Task: estimate the r2SCAN meta-GGA result for lattice diffusion of Co in Cu (remark: this method missed its lab check).
Answer: E$_{m}$ of the Co–vacancy complex on Cu sites 0.83 eV